DFT results

1. (112)-oriented BaAu₂Sn₂ surface (space group P4/nmm), terminated by AuSn over Ba₂Au₂Sn₂: r²SCAN outward shift δz of outer Au atoms with respect to mid-slab -0.53 Å, outward shift δz of outer Sn atoms with respect to mid-slab 0.09 Å
2. (010)-oriented kieserite-type ZnSeO₄·H₂O surface, terminated by half a layer of Zn over 2 O, from the bulk band edges: r²SCAN electron affinity (EA) 4.81 eV
3. ordered Ga₀.₇₅Al₀.₂₅P (space group P-43m), O-on-P substitution, optimal growth conditions for forming the defect: r2SCAN with HSE06 band edges formation energy in the +1 charge state with the Fermi level at the valence band maximum 2.24 eV, formation energy in the 0 charge state with the Fermi level at the valence band maximum 3.49 eV, formation energy in the -1 charge state with the Fermi level at the valence band maximum 5.14 eV
4. (010)-oriented CuPt₂S₄ surface (space group P2/m), terminated by Pt over 2 S, from the bulk band edges: r²SCAN valence band maximum below the vacuum level 5.24 eV
5. (0001)-oriented ScTiO₃ surface (space group R-3), terminated by Sc over 3 O: r2SCAN+U position of filled surface states above the valence band edge 0.99 eV, mean in-plane tensile surface stress -3.2 N/m
6. ordered Hg₀.₅Cd₀.₅Te (space group P-4m2), Te vacancy, optimal growth conditions for forming the defect: r2SCAN+rVV10 with HSE06 band edges (remark: further charges may be stable) formation energy in the +2 charge state with the Fermi level at the valence band maximum 0.72 eV, formation energy in the 0 charge state with the Fermi level at the valence band maximum 1.40 eV
7. Cu7Ge (space group Fm-3m), (111) surface, ending in Cu3Ge over 4 Cu: r²SCAN WF 4.74 eV
8. (013)-oriented DySBr surface (space group Pmmn), terminated by Br over half a layer of S, Dy and Br, from the bulk band edges: r2SCAN+rVV10 (remark: 4f levels left out) electron affinity (EA) 3.95 eV
9. (010)-oriented Zn₃V₂O₈ surface (space group Cmce), terminated by half a layer of ZnO₂ over VO₂, from the bulk band edges: r²SCAN valence band maximum below the vacuum level 7.74 eV
10. (221)-oriented LaNiB₃O₇ surface (space group Cmme), terminated by 2 O over B, from the bulk band edges: r2SCAN+U electron affinity (EA) 2.59 eV
11. Ca₂BiVO₆ (space group Cmc2₁), La-on-Ca substitution: r2SCAN with HSE06 band edges N_unpaired (q = +1) 0.00, N_unpaired (q = 0) 1
12. ordered Cd₀.₂₅Zn₀.₇₅Se (space group P-4m2), Li-on-Cd substitution: HSE (0/-1) charge transition level above the VBM 0.10 eV, (0/-1) charge transition level below the CBM 2.01 eV
13. PtGe₂ (space group Pnnm), dilute limit of Cu doping: r²SCAN (remark: it replaces Pt) ΔH_sol at saturation 0.44 eV, volume change -2.8 Å³ per solute atom
14. (001)-oriented Sc₂O₂Te surface (space group I4/mmm), terminated by half a layer of Te over Sc: r²SCAN outward shift δz of outer Te atoms with respect to mid-slab -0.12 Å
15. huntite-type NdGa₃(BO₃)₄, F-on-O substitution, Wyckoff position 9e at (0.85, 0, 0.5): HSE (remark: further charges may be stable; 4f levels left out) (+1/-1) charge transition level above the VBM 5.20 eV, (+1/-1) charge transition level below the CBM 1.44 eV
16. ZrF₄ (space group P2₁/c), O-on-F substitution, Wyckoff position 4e at (0.01, 0.04, 0.71): r2SCAN with HSE06 band edges (+2/+1) charge transition level above the VBM 1.02 eV, (+2/+1) charge transition level below the CBM 6.82 eV, (+1/0) charge transition level above the VBM 1.94 eV, (+1/0) charge transition level below the CBM 5.90 eV, (0/-1) charge transition level above the VBM 3.53 eV, (0/-1) charge transition level below the CBM 4.31 eV